Calculated properties

LiSc3Se4 (space group I4/mmm); r²SCAN; net magnetic moment 0.00 μB per atom
BiScGaO4 (space group R-3m); r²SCAN; density 6.92 g/cm³; energy above competing phases 133 meV/atom; cohesive energy 5.24 eV/atom; states at Fermi level 0.03 per eV per atom
Fe2VAl (space group I-4m2); r²SCAN; shear modulus 47 GPa; Young's modulus 126 GPa
Bi4Ti3O12 (space group Pc); Boltzmann equation in the hybrid HSE06; share of the lattice thermal conductivity that is tunnelling between modes at 300 K by the Boltzmann equation in HSE06 67.93 %; ratio of the best direction's lattice thermal conductivity to the worst's at 300 K by the Boltzmann equation in HSE06 1.55; lattice thermal conductivity in its worst direction at 300 K by the Boltzmann equation in HSE06 0.92 W/(m K); mean width of the phonons, as a share of their frequency, in HSE06 at 300 K 7.6 %; mean lattice thermal conductivity at 300 K by the Boltzmann equation in HSE06 1.26 W/(m K)
Pr23Os7Tl4 (space group P6_3mc); r²SCAN (remark: 4f moments left out); net magnetic moment 0.00 μB per atom
SrLaCuHgO4 (space group P2/m), temperature: 300, grain: 50; Boltzmann equation in PET-MAD, on a structure that the potential relaxed and DFT didn't; mean lattice thermal conductivity in grains of 50 nm at 300 K by the Boltzmann equation in a learned potential 3.52 W/(m K)
Ag3PbGe2Si2P6 (space group Fmm2); r²SCAN; net magnetic moment 0.00 μB per atom
Mg7AlTi16O32 (space group P-43m); r²SCAN; bulk modulus 183 GPa
K4Ti9O20 (space group C2); r2SCAN+U; volume 13.5 Å³ per atom
CaAgI3 (space group C2/m), (001) facet; r²SCAN; ionization potential 6.66 eV
LiGa6Si (space group R-3m); r²SCAN; formation energy -0.11 eV per atom
MnPtO4 (space group P2/c), gap: own, wavelength: 589, thickness: 500; r2SCAN+U with independent particles and r2SCAN+U's gap, where absorption reaches 1 per μm (remark: 0.42 eV above the gap); photon energy at which absorption reaches 1 per μm 1.00 eV
InSn4Sb7 (space group P2_1/m); r2SCAN+rVV10; mean ε2 of the transitions between bands from 800 to 2500 nm 120.1; mean absorption of a small sphere in water from 700 to 1350 nm 1.3 μm² per μm³; mean absorption of a small sphere in water from 400 to 700 nm 5.9 μm² per μm³
Bi3NbO7 (space group C222_1), wavelength: 193; HSE; refractive index at 193 nm on HSE06's bands 2.62; birefringence at 193 nm on HSE06's bands 0.144
TiMoN2 (space group P6_3/mmc); r²SCAN; volume 9.7 Å³ per atom
CaHgO2 (space group Cmcm); r2SCAN0; theoretical band gap 4.84 eV
TmFe4Si2 (space group Pnnm); r²SCAN (remark: 4f moments left out; the magnetic order is undecided); largest atomic moment 2.53 μB; magnetisation 1.08 T; size of the spin polarisation at Fermi level 33 %; lead of parallel spins over the best other order 1 meV per magnetic atom
V2O5 (space group C2/m); AMSET without the carriers' screening of phonons (r2SCAN's bands fitted to HSE06's, with spin-orbit coupling); mobility of electrons at 900 K by AMSET 1 cm²/(V s); peak power factor with electrons at 900 K by AMSET 1.9 μW/(cm K²); Seebeck coefficient with 10¹⁹ electrons per cm³ at 900 K by AMSET -540 μV/K; peak figure of merit with electrons at 900 K for an assumed lattice 0.16; mobility of electrons at 900 K by AMSET along the second-best axis 0.0 cm²/(V s); rate at which polar phonons scatter electrons in the pure crystal at 900 K 577.5 per ps
Mg(BF4)2 (space group P-3m1); r²SCAN; net magnetic moment 0.00 μB per atom
ScTiCN (space group P4/mmm); r²SCAN; density 4.59 g/cm³; energy above competing phases 103 meV/atom; cohesive energy 6.76 eV/atom; states at Fermi level 0.07 per eV per atom
Na3AlNb2O6 (space group R-3m); r²SCAN; net magnetic moment 0.00 μB per atom
In4S3 (space group Pnnm), temperature: 900, bands: hse06, carriers: holes, doping: 19; strained cells' stresses (r2SCAN); longitudinal modulus, as AMSET was given it 53 GPa
AgCuSiTe3 (space group Cc); r2SCAN+rVV10; bulk modulus 55 GPa
ordered Mg0.5Zn0.5In2GeN4 (space group Pm); r2SCANh; formation energy -0.30 eV per atom
Lu5Zr3Co16 (space group P3m1), (0001) facet; r²SCAN; surface energy 1.78 J/m²
TiSF (space group Pmmn); r2SCAN+rVV10; density 3.37 g/cm³; energy above competing phases 111 meV/atom; cohesive energy 5.41 eV/atom
Al2TiO5 (space group P-1), spin-paired calculation; r²SCAN; volume 10.2 Å³ per atom
CuZnGePN4 (space group I-4); HSE06 with spin-orbit coupling where it matters, over all directions; mean electron effective mass 0.34 electron masses
LiCd2InSb4 (space group Pc); r²SCAN; net magnetic moment 0.00 μB per atom
Ba2ErCl7 (space group P2_1/c); r2SCAN+rVV10; formation energy -2.92 eV per atom
Cu12Ti4SiO16 (space group I23); HSE; theoretical least direct gap 3.60 eV; density 3.18 g/cm³; energy above competing phases 85 meV/atom
Sm7Mo7O30 (space group R-3); r2SCAN+U (remark: 4f levels left out); theoretical least direct gap 1.06 eV